Computed values

When orthorhombic MoS3 (space group Imma) (-1% equibiaxial strain in (001)) is calculated with CHGNet 0.3.0 (machine-learned potential), the volume is 19.2 Å3/atom.
We ran r²SCAN+D4 on tetragonal Cd3Se2Te (space group I-4m2) and found that its volume is 30.5 Å3/atom.
We ran PET-MAD-S 1.6 (machine-learned potential) on tetragonal YCu3Ge (space group P4mm) and found that its volume is 16.2 Å3/atom.
We ran DFT-PBEsol on tetragonal CdHgZn2Te4 (space group P-4m2) and found that its volume is 31.0 Å3/atom.